DFT results

With rev-vdW-DF2, we obtain for BCl3 adsorbed on bare Re(0001) (coverage 0.95 per nm², reacted: split into BCl2 (on Re) and Cl (on Re), 1 B-Cl bond opened) (remark: the same calculation in r2SCAN+rVV10 missed its lab check; other products may be lower) a reactive adsorption energy from the gas (negative if exothermic) of -2.31 eV. With r2SCAN+rVV10, we obtain for W(CO)$_{6}$/aminated m-HfO$_{2}$(001) (3.8 μ-NH$_{2}$ and 3.8 μ-OH per nm²) (coverage 0.95 per nm², reacted: WC6H2NO6 (with NH2 from the surface, on Hf)) (remark: not checked against measurements; the surface is metastable, as it has a lower form; other products may be lower) a reactive adsorption energy from the gas (negative if exothermic) of -1.03 eV. Calculations on acetic acid adsorbed on bare tetragonal SrTiO3(001), SrO-ended (coverage 0.83 per nm², reacted: split into C2H3O2 (on Sr) and H (on O), 1 O-H bond opened) with RPBE-D3//r2SCAN+rVV10 (remark: the real surface's reconstruction is left out; other products may be lower) yield a reactive adsorption energy from the gas (negative if exothermic) of -2.47 eV. With HSE06-D3//r2SCAN+rVV10, we obtain for F$_{2}$ adsorbed on fluorinated anatase TiO$_{2}$(101), with 5.2 terminal F and 5.2 bridging F per nm² (coverage 0.86 per nm², reacted: split into 2 × F (on Ti), 1 F-F bond opened) (remark: not checked against measurements; other products may be lower) a reactive adsorption energy from the gas (negative if exothermic) of 0.48 eV. With RPBE-D3//r2SCAN+rVV10, we obtain for GaEt3 adsorbed on fluorinated bixbyite In2O3(111), with 3.4 bridging F per nm² (coverage 0.56 per nm², reacted: split into GaC4H10 (on F and O) and C2H5 (on O), 1 Ga-C bond opened) (remark: not checked against measurements; electrons probably enter the slab's conduction band, so it's sensitive to the cell and method; other products may be lower) a reactive adsorption energy from the gas (negative if exothermic) of -2.02 eV. Calculations on Ta(NMe2)5 adsorbed on bare NiSi(010), in the setting Pnma, whose b is the shortest axis (coverage 0.44 per nm², reacted: split into TaC8H24N4 (on Ni and Si) and C2H6N (on Ni and Si), 1 Ta-N bond opened) with rev-vdW-DF2 (remark: not checked against measurements; the thin slab distorts; the surface is metastable, as it has a lower form; other products may be lower) yield a reactive adsorption energy from the gas (negative if exothermic) of -2.46 eV. With HSE06-D3//r2SCAN+rVV10, we obtain for SiMe3Cl adsorbed on GaN(10-10), with one F on each top Ga and one H on each top N (coverage 1.01 per nm², reacted: split into SiC3H9F (with F from the surface, unbound) and Cl (on Ga), 1 Si-Cl bond opened) (remark: not checked against measurements; other products may be lower) a reactive adsorption energy from the gas (negative if exothermic) of -1.56 eV. Calculations on GaEt3 adsorbed on bare AlN(10-10) (coverage 1.08 per nm², reacted: split into GaC4H10 (on Al and N) and C2H5 (on Al), 1 Ga-C bond opened) with rev-vdW-DF2//r2SCAN+rVV10 (remark: not checked against measurements; other products may be lower) yield a reactive adsorption energy from the gas (negative if exothermic) of -2.75 eV. With HSE06-D3//r2SCAN+rVV10, we obtain for NH$_{2}$ adsorbed on Ge(111)-(1×1)-H with monolayer H termination of the top Ge atoms (coverage 0.80 per nm², reacted: NH3 (with H from the surface, unbound)) (remark: not checked against measurements; other products may be lower) a reactive adsorption energy from the gas (negative if exothermic) of -1.95 eV. Calculations on hexafluoro-1,3-butadiene adsorbed on clean Ta(110) (coverage 0.81 per nm², reacted: split into 4 × F (on Ta) and C4F2 (on Ta), 4 C-F bonds opened) with r2SCAN+rVV10 (remark: this method missed its lab check; other products may be lower) yield a reactive adsorption energy from the gas (negative if exothermic) of -15.91 eV. Calculations on PH$_{3}$ on pristine β-Mo$_{2}$N-type tetragonal W$_{2}$N(001) (coverage 0.68 per nm², reacted: split into P (on W) and 3 × H (on W), 3 P-H bonds opened) with rev-vdW-DF2 (remark: the same calculation in r2SCAN+rVV10 missed its lab check; the surface is metastable, as it has a lower form; other products may be lower) yield a reactive adsorption energy from the gas (negative if exothermic) of -3.48 eV. Calculations on HBr adsorbed on hydroxylated α-Al2O3(1-102), with 4.1 terminal OH and 4.1 bridging OH per nm² (coverage 0.82 per nm², reacted: split into Br (on Al) and H (on O), 1 Br-H bond opened) with rev-vdW-DF2//r2SCAN+rVV10 (remark: not checked against measurements; other products may be lower) yield a reactive adsorption energy from the gas (negative if exothermic) of -1.86 eV.